Computed values

P-3m1 Sb2Te(0001) on Im-3m Mo(111); r2SCAN+rVV10; interfacial work of separation 2.88 J m-2; shortest film–substrate distance 2.77 Å; work function difference (film minus the substrate) 0.678 eV
ZrPtGa [P$\bar{6}$2c]; r2SCAN; cell volume per atom 17.6 Å3/atom
orthorhombic Rb$_{2}$PtS$_{2}$ (001)/orthorhombic BaSiN$_{2}$ (010) interface; r2SCAN+rVV10; interfacial work of separation 0.829 J m-2; shortest film–substrate distance 2.83 Å; interface dipole barrier -0.731 eV
SnS2 on GaSe; r2SCAN+rVV10 with HSE06 band edges (remark: this method failed a lab check: barrier for holes); valence band offset ΔE$_{v}$ (positive if lower in the top layer) 1.02 eV
Sm/CdSe (10$\bar{1}$0) interface; r2SCAN with HSE06 band edges (remark: this method failed a lab check: a barrier's change between two contacts on one III–V crystal; this method failed a lab check: a barrier's change between two nitrides or other such compounds on Si or Ge; 4f levels left out); Schottky barrier Φ$_{n}$ -0.540 eV; Schottky barrier Φ$_{p}$ 1.96 eV
In$_{0.1875}$Al$_{0.25}$Ga$_{0.5625}$As/GaP$_{0.1875}$As$_{0.8125}$ heterostructure, strained to GaAs (001); HSE06+SOC; conduction band offset ΔE$_{c}$ (positive if lower in the first layer) 0.0359 eV; valence band offset ΔE$_{v}$ (positive if lower in the second layer) -0.00576 eV; calculated band gap of the first layer 1.43 eV; calculated band gap of the second layer 1.46 eV
Y$_{2}$Si [I4/mmm]; r2SCAN; bulk elastic modulus 67 GPa
Nb$_{5}$Al [C2/m]; r2SCAN; calculated density 7.69 g/cm3; energy relative to competing phases 90 meV/atom; E$_{coh}$ per atom 6.02 eV atom⁻¹; total density of states (TDOS) at E$_{F}$ 0.98 per eV per atom